m-HfO2, interstitial B, charge 0, spin 1/2, about C1 symmetry, nucleus: Hf with 7 O at 2.10 to 2.21 Å and 1 B at 2.36 Å, 2.36 Å from the atom with the most spin; DD-PBE0 on HSE06 geometries (remark: hardly checked against measurements for such a metal; this charge is never the stable one; the orbital term is left out, and may be large; the isotropic part lacks core polarization); ¹⁷⁷Hf isotropic hyperfine parameter a_iso: -18.9 MHz; ¹⁷⁷Hf anisotropic hyperfine parameter b (A∥ = a + 2b): 9.11 MHz